Computed values

the splitting of surface-bound Mo(NH3)Br into surface-bound Mo(NH3) and one bromine adatom on the (001) face of beta-Mo2N terminated by molybdenum and nitrogen was studied in harmonic transition-state theory on rev-vdW-DF2 (remark: this method missed its lab check on barriers), where its log10 of the forward rate constant in s⁻¹ (200 °C) equals 11.1, its log10 of the forward rate constant in s⁻¹ (300 °C) equals 11.4, its log10 of the forward rate constant in s⁻¹ (400 °C) equals 11.6 and its log10 of the backward rate constant in s⁻¹ (300 °C, per site at unit coverages) equals 10.8.